DFT results

HSE06 gives Pt2NiAgAl6 in P3m1 a formation energy per atom of -0.7 eV per atom.
MACE-MPA-0 (machine-learned potential) gives Hf6NO in P-3 a formation energy per atom of -1.2 eV per atom.
MS0 predicts that AgSn2Sb in Imma (remark: doubtful: it includes the strain energy of another functional's geometry) has a formation energy per atom of 0.1 eV per atom.
PET-OMAD-S (machine-learned potential) gives ZrNb2MoSi4 in R-3m a formation energy per atom of -0.3 eV per atom.